First-principles data

HSE06//r2SCAN+rVV10 predicts that pristine hexagonal-phase La2O3(0001) slab after HCl adsorption at 0.8 per nm² (1.20 nm² cell) has an E_HOMO of the slab's top half (vs. vacuum level) of -6.70 eV and a lowest empty level of the top half of the slab, measured from vacuum of -1.48 eV.